Calculated properties

formula; space group; case; theory; remark; result
VPt3Se6Te2; P3m1, No. 156; +2% uniaxial strain along [11-20]; sX-LDA; -; max. atomic spin moment ms 2.182 μB
reidite (zirconium silicate); I4_1/a, No. 88; at 12 GPa; DD-r2SCANH; -; "computed smallest direct gap 7.176 eV; median photon energy hν for optical transitions 12.83 eV"
Pt4CoAl5 intermetallic; P4/mmm, No. 123; -; HSE06; -; formation energy from the elements -1.01 eV per atom
La2Au2Cu; C2/m; -; PET-MAD-S 1.6 (machine-learned potential); without LO-TO splitting; top zone-centre optical mode 171 cm-1
YZrCo2; P4/mmm; -; r²SCAN; doubtful; total magnetic moment per atom 0.33 μB per atom
lanthanum yttrium lutetium oxide (La3YLu2O9); P3m1, No. 156; -; MACE-MPA-0 (machine-learned potential); without LO-TO splitting; top zone-centre optical mode 548 cm-1
C14H14Cl2N2O4Pt; C2/c, No. 15; at 6 GPa; LDA; -; computed smallest direct gap 2.021 eV
Hg5ZnS4TeSe; Pm, No. 6; at 0.5 GPa; PET-MAD-S 1.6 (machine-learned potential); -; volume 26.7 Å^3/atom